{"compound": "SiO2(101) surface (α-cristobalite) bearing 4.9 OH/nm² as single silanols", "system": "reaction O-Ru(EtCp)* + O3 → O-Ru(EtCpO3)* (oxidant's insertion; following O-H* + Ru(EtCp)(dmpd) → O-Ru(EtCp)* + Hdmpd; the grafted Ru is bonded to one O and one OH of the surface; dmpd = 2,4-dimethylpentadienyl), 1.63 nm² cell", "method": "RPBE//r2SCAN+rVV10", "remark": "not checked against measurements; a spin crossing wasn't calculated; its electronic state is in doubt; one determinant describes ozone poorly", "transition-state energy (relative to the separated reactants) [eV]": 0.45, "reverse barrier (largest rise from a minimum to a saddle) [eV]": 0.59}